oxygen vacancy with an added nitrogen atom near the interface of monoclinic HfO₂(001) deposited on amorphous SiO₂, within monoclinic HfO₂, 1.5 Å away from interface no. 1
functional: HISS
remark: one site in one model; a metastable level in HSE06; the defect moves or rebonds away from this site; includes a wider rearrangement of the stack; the same calculation in HSE06 missed its lab check
thermodynamic transition level ε(+4/+3) referenced to the valence band maximum of monoclinic HfO₂: 0.75 eV